With r2SCAN meta-GGA, we obtain for Na3Pd3In2 (space group P-62m) a spectral reflectance R(λ) at 450 nm of 53 %, a spectral reflectance R(λ) at 550 nm of 50 %, a spectral reflectance R(λ) at 633 nm of 48 % and a spectral reflectance R(λ) at 650 nm of 47 %. Calculations on Be2K2Rb4O5 (space group #12) with r2SCAN meta-GGA yield a hole effective mass mh* at 3° from the (001) normal of 9.9 mₑ, a hole eff. mass (b direction) of 11 mₑ and a mh* (3° from a) of 15 mₑ. With r2SCAN meta-GGA, we obtain for Ni2Cu7Zn3 (space group I4/mmm) an interband ε2 at 3 eV of 7.1 and an interband ε2 at 5 eV of 8.3. With r2SCAN meta-GGA, we obtain for Y4GeCSb (space group #63) a volume-specific absorption cross-section σ_abs/V of a small sphere in H₂O (400–700 nm) of 14 μm²/μm³ and a volume-specific absorption cross-section σ_abs/V of a small sphere in H₂O (700–1350 nm) of 7.8 μm²/μm³. With r²SCAN+rVV10, we obtain for C14H18Cl2N2O2Pd (space group #14) a size of the O NMR quadrupolar coupling CQ of 10.7 MHz, a highest-frequency O NQR line of 2.95 MHz, a Vzz(Cl) of 15.8 ×10²¹ V/m², a (Vxx − Vyy)/Vzz at the Cl site of 0.12, a size of the Cl NMR quadrupolar coupling CQ of 31.3 MHz and a highest-frequency Cl NQR line of 15.7 MHz. Calculations on NpNa4O5 (space group #87) with r2SCAN meta-GGA yield a C11 of 73.2 GPa, a C12 of 31.0 GPa, a C13 of 40.9 GPa, a C33 of 183 GPa, a C44 of 46.1 GPa and a C66 of 49.9 GPa. With r²SCAN with spin–orbit coupling, we obtain for FePd3Pt4 (space group I4/mmm) an anisotropy constant K of 7.43 MJ/m³, a MAE of 5.5 meV per magnetic atom, an anisotropy field of 31 T, a hardness parameter κ of 5.05, a theoretical (BH)_max of 73 kJ/m³ and a spin magnetisation of 0.60 T. Calculations on ZnFeZr2 (space group #123) with r2SCAN meta-GGA yield a Vzz(Zn) of 0.10 ×10²¹ V/m², a (Vxx − Vyy)/Vzz at the Zn site of 0.00, a size of the Zn NMR quadrupolar coupling CQ of 0.309 MHz and a highest-frequency Zn NQR line of 0.093 MHz.